Computed values

crystal; case; theory; remark; Eb (>0 bound) vs. interstitial F at 4.2 Å in a-HfO2, EF = E_CBM(GaN) [eV]
an O vacancy with added F near the interface of HfO2 on GaN(0001); 0.8 Å into the amorphous HfO2 from interface 1, the Ga face, (0001), of GaN against HfO2; r2SCAN meta-GGA; "one site in one model; includes a wider rearrangement of the stack; not checked against measurements"; 0.84